At the DFT-r2SCAN level, Co5Cu3 (R-3m) (+2.25% biaxial strain in the (0001) plane) shows a net magnetization of 1.14 μB/atom.